Computed values

| compound | symmetry | case | method | remark | calculated band gap [eV] |
|---|---|---|---|---|---|
| Ni6ZnCdO14 | R3 | - | DD-RSH-CAM | - | 3.1 |
| IrY8Zn2(110) surface | #12 | 9.6 Å thick film | vdW-DF3-opt1 | - | 0.0 |
| Ag2CdSiTe4 | Fmm2 | - | hybrid DFT (HSE06) | - | 1.1 |
| TiSnPtS6 | R3 | sheet, 4 layers | r2SCAN+rVV10 | doubtful: the cells may differ in a second way, such as a distortion that only some of them made, so their differences needn't come from the stated change | 0.9 |